Simulation summary

When Y2Sc5InN8 [P4/mmm] is calculated with PET-MAD-S 1.6 (machine-learned potential), the lowest optical phonon at the zone centre (negative if imaginary) is 121.4 cm⁻¹.
When C5Si4Sn [R3m, rhombohedral] (at 3 GPa) is calculated with PET-MAD-S 1.6 (machine-learned potential), the lowest optical phonon at the zone centre (negative if imaginary) is 101.7 cm⁻¹.
When InGaO3 [R3c] (+3% biaxial strain in the (11-20) plane) is calculated with DFT-PBE, the mean electron effective mass is 0.15 m_e.
We ran DFT (LDA) on tin silicide (SnSi2) [Imm2, orthorhombic] and found that its volume is 23.8 Å³/atom.
We ran DFT-PBE on barium calcium zirconium oxide (BaCaZr2O6) [P4/mmm, tetragonal] (at 10 GPa) and found that its change in volume is -5.642 %.
We ran PBE+U on zinc chromium cobalt oxide (Zn2Cr3CoO8) [C2/m, monoclinic] and found that its net magnetic moment is 0.21 μB/atom.
We ran DFT-PBE on AsK4Li2P [Amm2, orthorhombic] (+3% biaxial strain in the (001) plane) and found that its longest distance from Li to its first shell of neighbours is 2.491 Å and its strain normal to the (001) plane is -2.081 %.
When cubic perovskite F3KZn (-2.4% uniaxial strain along [001], other dimensions held) is calculated with DFT-PBE, the static dielectric constant is 9.9. Experiment gives unstrained F3KZn (Pm-3m) a static permittivity of 8.85.